First-principles data

[r²SCAN] GaAsO4 [C2221, #20]: per-axis rms displacement of Ga atoms from equilibrium at 0 K = 0.042 Å, per-axis rms displacement of As atoms from equilibrium at 0 K = 0.039 Å, per-axis rms displacement of O atoms from equilibrium at 0 K = 0.064 Å
[r²SCAN+rVV10] GeOSe [P21/c, #14] (remark: without LO-TO splitting): maximum zone-center phonon frequency (no LO-TO splitting) = 881 cm-1
[r²SCAN] SrMnAsF [P4/nmm, #129], temperature: 600 K: lattice thermal conductivity along the a axis = 3.8 W m⁻¹ K⁻¹, lattice thermal conductivity along the b axis = 3.8 W m⁻¹ K⁻¹, c-axis lattice thermal conductivity = 2.1 W m⁻¹ K⁻¹
[r²SCAN] Mg2PN3 [Cmc21] (remark: without LO-TO splitting): maximum zone-center phonon frequency (no LO-TO splitting) = 1003 cm-1